Calculated properties

crystal, symmetry, system, method, remark, result
LaSbTe, P4/nmm, "neutral Te interstitial, 24-atom cell", r2SCAN meta-GGA, doubtful, average DOS within approximately ±0.4 eV of the Fermi level 0.337 states/eV per atom
MoS₂Te₂Ti, No. 187, -, rev-vdW-DF2, doubtful, average DOS within approximately ±0.4 eV of the Fermi level 0.597 states/eV per atom
Hf5GaSn3, P63/mcm, -, r2SCAN+SOC, -, average DOS within approximately ±0.4 eV of the Fermi level 0.515 states/eV per atom
SrCaCu2O4, I4/mmm, "Au substituting for Cu, 25% Au", WC, -, average DOS within approximately ±0.4 eV of the Fermi level 0.176 states/eV per atom
6R-S₂Ta, -, "neutral H interstitial defect, periodic cell with 24 atoms", rVV10, -, average DOS within approximately ±0.4 eV of the Fermi level 0.444 states/eV per atom
O₂Ru, No. 141, "Sb atom occupying a Ru lattice site, x_Sb = 25%", MS2, -, average DOS within approximately ±0.4 eV of the Fermi level 0.548 states/eV per atom
LaCeNi5Cu5, Amm2, -, r2SCAN meta-GGA, -, average DOS within approximately ±0.4 eV of the Fermi level 1.000 states/eV per atom
C₃GeSi₄, No. 215, "neutral Si-site vacancy, periodic cell with 32 atoms", DFT (PBEsol), doubtful, average DOS within approximately ±0.4 eV of the Fermi level 0.159 states/eV per atom
WAl4, I4/m, -, RPBE, -, average DOS within approximately ±0.4 eV of the Fermi level 0.456 states/eV per atom
1T-Se₂Ta, -, "P atom occupying a Se lattice site, 25% P-doped, under -3% (0001) epitaxial strain", PBE+D3(BJ), -, average DOS within approximately ±0.4 eV of the Fermi level 0.446 states/eV per atom
C₂LaRu₃, No. 191, -, r2SCAN meta-GGA, -, average DOS within approximately ±0.4 eV of the Fermi level 0.329 states/eV per atom
BiIn₂, No. 187, -, DFT (PBE), -, average DOS within approximately ±0.4 eV of the Fermi level 0.466 states/eV per atom
VMoCo2Si2, P-4m2, -, DFT (PBE), doubtful, average DOS within approximately ±0.4 eV of the Fermi level 0.731 states/eV per atom; spin polarisation in the vicinity of the Fermi level 7.60 %
Mo₃NbSe₅Te₃, No. 156, "As atom occupying a Se lattice site (site 4 of 5), x_As = 20%", DFT (PBE), doubtful, average DOS within approximately ±0.4 eV of the Fermi level 0.454 states/eV per atom
AgIn₂Na₃, No. 227, -, r2SCAN meta-GGA, "doubtful: the average over energy may be far from the value at the Fermi level itself, and can even change the other way", average DOS within approximately ±0.4 eV of the Fermi level 0.329 states/eV per atom
PtAuZn2Ge2, R3m, "Al substituting for Ge (next to 1 Au, 3 Pt and 6 Zn), 1 in 8", DFT (PBEsol), -, average DOS within approximately ±0.4 eV of the Fermi level 0.377 states/eV per atom
B₈Nb₃Zr, No. 191, "neutral Zr-on-Nb antisite, periodic cell with 24 atoms", revPBE+SOC, -, average DOS within approximately ±0.4 eV of the Fermi level 0.283 states/eV per atom
NbReSi, No. 157, "Al atom occupying a Si lattice site (6-fold site), 1/9 substitution", DFT (PBE), -, average DOS within approximately ±0.4 eV of the Fermi level 0.545 states/eV per atom
CN₂NbTi₂, No. 164, -, DFT (PBE), -, average DOS within approximately ±0.4 eV of the Fermi level 0.384 states/eV per atom; arithmetic mean of the Voigt and Reuss shear moduli 175.6 GPa; Hill-averaged Young's modulus 435.4 GPa; elastic stiffness constant C11 500.2 GPa; elastic stiffness constant C12 143.4 GPa; elastic stiffness constant C13 186.5 GPa
C49 HfSi2, Cmcm, "Zr substituting for Hf, 25% Zr", DFT (PBEsol), -, average DOS within approximately ±0.4 eV of the Fermi level 0.248 states/eV per atom
AlAu(010) slab, No. 11, 3.5 Å thick, DFT (PBEsol), doubtful, average DOS within approximately ±0.4 eV of the Fermi level 0.418 states/eV per atom
AuMg₃, No. 194, -0.8% biaxial strain in the (0001) plane, PW91, -, average DOS within approximately ±0.4 eV of the Fermi level 0.293 states/eV per atom
As₂B₅N₃, No. 160, "Sn atom occupying an As lattice site (site 2 of 2), x_Sn = 25%", LAK, -, average DOS within approximately ±0.4 eV of the Fermi level 0.104 states/eV per atom
Hf₂N₅NbZr₂, No. 160, -, AM05, -, average DOS within approximately ±0.4 eV of the Fermi level 0.339 states/eV per atom